Calculated properties

Q: What does r²SCAN+rVV10 give for HeAs2O3 (space group Fd-3m, no. 227)?
A: The volume is 14.6 Å³ per atom.

Task: estimate the r²SCAN+U result for CsNiTc2O8 (space group P-1).
Answer: quadrupole coupling size (Ni) 8.10 MHz, highest NQR line (Ni) 4.17 MHz, field gradient Vzz (Tc) 7.06 ×10²¹ V/m², field gradient's asymmetry (Tc) 0.60, quadrupole coupling size (Tc) 22.0 MHz and highest NQR line (Tc) 3.56 MHz

Q: What does r2SCAN give for LaCuAu4In2 (space group R-3m, no. 166)?
A: The nearest neighbours (Au–In) is 2.76 Å, the nearest neighbours (Cu–Au) is 2.77 Å and the nearest neighbours (La–Au) is 3.18 Å.

Task: estimate the r2SCAN result for NpAs2 (space group P4/nmm, no. 129).
Answer: magnetic moment 0.00 μB per atom

Task: estimate the r²SCAN shifted to the HSE06 gap result for Na3TeF (space group Pm-3m, no. 221).
Answer: onset of direct absorption at 10 per μm 4.13 eV, direct absorption at 589 nm 0.00 per μm and efficiency of an ideal solar cell 0.5 μm thick by direct absorption 1.1 %

Q: What does r2SCAN give for Zn4GaAl5 (space group C2/m, no. 12)?
A: The reflectance (450 nm) is 92 %, the reflectance (550 nm) is 92 %, the reflectance (633 nm) is 91 % and the reflectance (650 nm) is 91 %.

Task: estimate the r2SCAN result for RbMnRu2O8 (space group P-1, no. 2).
Answer: formation energy -1.27 eV per atom

Q: What does r2SCAN give for BaGeRuO6 (space group P312)?
A: The electron effective mass is 4.80 electron masses.